Q: What does LAK on r2SCAN geometries give for InAlP2 (P-4m2) with Ge on 6.25% of the P sites (1.4×10²¹ cm⁻³) (ordered alloy, periodic array of neutral dopants, at the undoped r2SCAN lattice, no spin-orbit coupling) (remark: not checked against measurements; its carriers are neither clearly free nor bound; the valence band edge is ill-defined)?
A: The computed first moment of the minority-spin Ge p-derived in-gap band, measured from the VBM is 0.53 eV, the computed E − EV at the bottom of the minority-spin Ge p gap level is 0.40 eV, the computed upper edge of the minority-spin Ge p in-gap level relative to the VBM is 0.79 eV, the percent occupancy of the minority-spin Ge p level in the forbidden gap is 0.0 % and the localisation on Ge of the minority-spin Ge p defect level in the gap is 28 %.